Calculated properties

When tetragonal V5MnFe4 (P4/mmm) is calculated with DFT-r2SCAN (remark: doubtful), the density of states within about 0.2 eV of the Fermi level is 0.650 states/eV per atom, the spin polarisation near the Fermi level is 32.79 %, the shear modulus (Hill average) is 99.59 GPa, the Young's modulus (Hill average) is 230.2 GPa, the elastic constant C11 is 237.6 GPa and the elastic constant C12 is 50.05 GPa. When Ta3Pd (Pm-3n) is calculated with WC, the density of states within about 0.2 eV of the Fermi level is 1.036 states/eV per atom. We ran DFT-HSE06 on CaAu5Ge2 (Immm) and found that its density of states within about 0.2 eV of the Fermi level is 0.267 states/eV per atom. We ran DFT (LDA) on Pd2Pt2Al (I4/mmm) (+3% uniaxial strain along [100]) and found that its density of states within about 0.2 eV of the Fermi level is 1.020 states/eV per atom. When Zr2Ta3Cr (R-3m) (-1.2% uniaxial strain along [1-100]) is calculated with WC, the density of states within about 0.2 eV of the Fermi level is 1.545 states/eV per atom. When FeB2 (Pmmn) (on the lattice of RuB2) is calculated with SG4, the density of states within about 0.2 eV of the Fermi level is 0.353 states/eV per atom. We ran DFT-PBEsol on tetragonal Co4CuAl3 (P4mm) and found that its density of states within about 0.2 eV of the Fermi level is 0.764 states/eV per atom, its spin polarisation near the Fermi level is -51.02 % and its largest spin moment on one atom is 1.816 μB. When L12 Pt3Ga (Pm-3m) (+6.75% shear strain between [110] and [001]) is calculated with rVV10, the density of states within about 0.2 eV of the Fermi level is 0.637 states/eV per atom and the mean Fermi velocity is 3.513 10⁵ m/s. When tetragonal ScTa2Al4 (I4/mmm) is calculated with DFT-HSE06, the density of states within about 0.2 eV of the Fermi level is 0.272 states/eV per atom. When tetragonal TaTi4W5 (P4/mmm) is calculated with DFT-r2SCAN, the density of states within about 0.2 eV of the Fermi level is 1.429 states/eV per atom, the shear modulus (Hill average) is 43.36 GPa, the Young's modulus (Hill average) is 121.7 GPa, the elastic constant C11 is 260.9 GPa, the elastic constant C12 is 174.9 GPa and the elastic constant C13 is 186.5 GPa. We ran BLYP on monoclinic RuCo2Ni (Cm) (applied [100]–[010] shear of +1.5%) and found that its density of states within about 0.2 eV of the Fermi level is 1.444 states/eV per atom, its mean Fermi velocity is 2.495 10⁵ m/s, its spin polarisation near the Fermi level is -7.32 % and its largest spin moment on one atom is 1.276 μB. We ran DFT-PBEsol on rhombohedral Sc2FeCo3 (R-3m) ((0001)-plane biaxial strain: +1.6%, cell clamped out of plane) and found that its density of states within about 0.2 eV of the Fermi level is 1.107 states/eV per atom, its spin polarisation near the Fermi level is -27.81 %, its largest spin moment on one atom is 2.059 μB, its magnetocrystalline anisotropy (positive for an easy axis) is -0.093 meV/atom, its magnetocrystalline anisotropy per volume (positive for an easy axis) is -1.109 MJ/m³ and its orbital moment of the most magnetic element is 0.043 μB. When trigonal ZrSnS2Te2 (P-3m1) is calculated with DFT-PBEsol (remark: doubtful), the density of states within about 0.2 eV of the Fermi level is 0.345 states/eV per atom. When Hf2Fe2In (P4/mbm) (on the lattice of Ti2Fe2In) is calculated with DFT-r2SCAN, the density of states within about 0.2 eV of the Fermi level is 0.527 states/eV per atom, the spin polarisation near the Fermi level is -15.84 % and the largest spin moment on one atom is 1.934 μB. We ran DFT-PBEsol on hexagonal TiAuAl (P63/mmc) (-1.5% (10-10) biaxial strain) and found that its density of states within about 0.2 eV of the Fermi level is 0.871 states/eV per atom, its energy relative to the unstrained cell is 5.596 meV/atom and its mean in-plane stress, positive in tension is -3.873 GPa. When orthorhombic ScZn2Ga (Cmcm) is calculated with DFT-r2SCAN, the density of states within about 0.2 eV of the Fermi level is 0.306 states/eV per atom. We ran DFT (LDA) on orthorhombic Ti3HfC4 (Cmmm) (-2% (001) biaxial strain) and found that its density of states within about 0.2 eV of the Fermi level is 0.152 states/eV per atom. We ran GAM on orthorhombic Sc2MnCuSi4 (Amm2) and found that its density of states within about 0.2 eV of the Fermi level is 0.493 states/eV per atom. We ran revTPSS on tetragonal ZrNb2Mn (P4/mmm) (uniaxially strained by +3% along [110]) and found that its density of states within about 0.2 eV of the Fermi level is 0.950 states/eV per atom and its mean Fermi velocity is 3.581 10⁵ m/s. When HfTi3C3Si (R3m) (+1% uniaxial strain along [0001]) is calculated with DFT-r2SCAN, the density of states within about 0.2 eV of the Fermi level is 0.287 states/eV per atom, the energy relative to the unstrained cell is 1.242 meV/atom and the uniaxial stress, positive in tension is 3.143 GPa. When ZrNiGa (P-62m) is calculated with DFT-PBEsol, the density of states within about 0.2 eV of the Fermi level is 0.412 states/eV per atom. We ran DFT (LDA) on rhombohedral Hf4Ru2NiGa (R-3m) and found that its density of states within about 0.2 eV of the Fermi level is 0.698 states/eV per atom. When cubic HgF (F-43m) is calculated with HSE06+D3(BJ), the density of states within about 0.2 eV of the Fermi level is 0.316 states/eV per atom and the mean Fermi velocity is 7.810 10⁵ m/s. We ran DFT-PBEsol on monoclinic VW3N5 (Cm) (at the lattice parameters of Nb3VN5) and found that its density of states within about 0.2 eV of the Fermi level is 0.552 states/eV per atom, its spin polarisation near the Fermi level is 12.48 % and its largest spin moment on one atom is 0.746 μB. We ran r2SCAN+SOC on hexagonal Hf2S (P63/mmc) (remark: doubtful) and found that its density of states within about 0.2 eV of the Fermi level is 0.444 states/eV per atom. We ran GAM on Ru7Ni3 (C2/m) and found that its density of states within about 0.2 eV of the Fermi level is 1.346 states/eV per atom. We ran HSE03 on monoclinic Y4CNS2 (P2/m) (+1.6% (001) biaxial strain) and found that its density of states within about 0.2 eV of the Fermi level is 0.202 states/eV per atom, its energy relative to the unstrained cell is 7.038 meV/atom and its mean in-plane stress, positive in tension is 3.851 GPa. When EuSrTi2O6 (I-42m) is calculated with DFT-PBEsol, the density of states within about 0.2 eV of the Fermi level is 1.069 states/eV per atom, the spin polarisation near the Fermi level is 86.95 % and the largest spin moment on one atom is 6.431 μB. When Ti5ZnSi2 (I4/mmm) is calculated with DFT-r2SCAN, the density of states within about 0.2 eV of the Fermi level is 0.903 states/eV per atom. We ran DFT (LDA) on hexagonal Y3NiZn2Al3 (P-62m) (under uniaxial strain of +2% in the [0001] direction, other dimensions fixed) and found that its density of states within about 0.2 eV of the Fermi level is 0.729 states/eV per atom. When tetragonal UCo5Si3 (P4/mmm) is calculated with PBEsol+SOC (remark: doubtful), the density of states within about 0.2 eV of the Fermi level is 1.814 states/eV per atom, the largest spin moment on one atom is 1.099 μB and the largest orbital moment on one atom, in size is 0.096 μB. When rhombohedral Ti2CuAl2 (R3m) (uniaxially strained by +2% along [0001]) is calculated with DFT-PBEsol, the density of states within about 0.2 eV of the Fermi level is 0.867 states/eV per atom, the energy relative to the unstrained cell is 3.957 meV/atom and the uniaxial stress, positive in tension is 3.917 GPa.